First-principles data

* RhPb2 in I4/mcm, (101) surface, 8.8 Å film: r²SCAN electronic DOS in a window of about ±0.2 eV centered on the Fermi energy 0.544 states/eV per atom
* hexagonal close-packed nickel(0001) surface, t_film = 4.0 Å: GGA-PBEsol electronic DOS in a window of about ±0.2 eV centered on the Fermi energy 1.902 states/eV per atom, spin polarization near the Fermi level -81.78 %, largest local magnetic moment (spin contribution) 0.752 μB
* TaWO4 in No. 65: GGA-PBEsol electronic DOS in a window of about ±0.2 eV centered on the Fermi energy 0.436 states/eV per atom
* YCu, (110)-oriented film, around 7 Å in thickness: GGA-PBEsol electronic DOS in a window of about ±0.2 eV centered on the Fermi energy 0.894 states/eV per atom
* gallium bismuthide, (110)-oriented film, approx. thickness 9 Å, P instead of the outermost Bi: LDA (remark: doubtful) electronic DOS in a window of about ±0.2 eV centered on the Fermi energy 0.114 states/eV per atom
* MoGeSi in I4mm, (110) surface, 11.5 Å film: BLYP electronic DOS in a window of about ±0.2 eV centered on the Fermi energy 0.550 states/eV per atom
* Pt2STe in No. 160, 2D form, 3-layer slab: LDA electronic DOS in a window of about ±0.2 eV centered on the Fermi energy 0.532 states/eV per atom
* CeLaTeI2 in No. 160, 2D form, 1-layer-thick film: LDA electronic DOS in a window of about ±0.2 eV centered on the Fermi energy 1.969 states/eV per atom, spin polarization near the Fermi level 73.43 %, largest local magnetic moment (spin contribution) 1.014 μB
* RuPd2NiGe2(001) surface in No. 115, t_film = 19.2 Å: LDA electronic DOS in a window of about ±0.2 eV centered on the Fermi energy 0.850 states/eV per atom
* PtNiSi2(110) surface in No. 99, t_film = 4.6 Å: LDA electronic DOS in a window of about ±0.2 eV centered on the Fermi energy 0.241 states/eV per atom
* SnCSi6 in R3m: r2SCAN+rVV10 electronic DOS in a window of about ±0.2 eV centered on the Fermi energy 0.066 states/eV per atom
* AlB2P2As(11-20) surface in No. 156, t_film = 5.0 Å: r²SCAN electronic DOS in a window of about ±0.2 eV centered on the Fermi energy 0.309 states/eV per atom
* ZrPtGe2(100) surface in No. 31, t_film = 4.1 Å: r²SCAN electronic DOS in a window of about ±0.2 eV centered on the Fermi energy 0.406 states/eV per atom
* rock-salt hafnium nitride(001) surface, t_film = 11.3 Å: r²SCAN electronic DOS in a window of about ±0.2 eV centered on the Fermi energy 0.306 states/eV per atom
* YAlSi in Cmcm, (110) surface, 11.1 Å film: GGA-PBEsol electronic DOS in a window of about ±0.2 eV centered on the Fermi energy 0.457 states/eV per atom
* PtTe(10-10) surface in No. 194, t_film = 14.6 Å: r²SCAN electronic DOS in a window of about ±0.2 eV centered on the Fermi energy 0.509 states/eV per atom
* NbWO4(010) surface in No. 65, t_film = 7.1 Å: GGA-PBE electronic DOS in a window of about ±0.2 eV centered on the Fermi energy 0.476 states/eV per atom
* B19 WIr(100) surface in No. 51, t_film = 11.1 Å: GGA-PBEsol electronic DOS in a window of about ±0.2 eV centered on the Fermi energy 0.730 states/eV per atom
* Nb2AlC MAX phase(11-20) surface in No. 194, t_film = 7.8 Å: GGA-PBE electronic DOS in a window of about ±0.2 eV centered on the Fermi energy 0.636 states/eV per atom
* Be2YTaSi2 in No. 164: revPBE electronic DOS in a window of about ±0.2 eV centered on the Fermi energy 0.186 states/eV per atom
* Ni2GeSi(010) surface in No. 31, t_film = 5.4 Å: GGA-PBE electronic DOS in a window of about ±0.2 eV centered on the Fermi energy 0.807 states/eV per atom
* TiSnSSe3 in Pm: PBE+D3(BJ) electronic DOS in a window of about ±0.2 eV centered on the Fermi energy 0.266 states/eV per atom
* indium(0001) surface in No. 166, t_film = 14.2 Å: GGA-PBEsol electronic DOS in a window of about ±0.2 eV centered on the Fermi energy 0.498 states/eV per atom
* B2 PdAl(110) surface, t_film = 10.9 Å: GGA-PBE electronic DOS in a window of about ±0.2 eV centered on the Fermi energy 0.364 states/eV per atom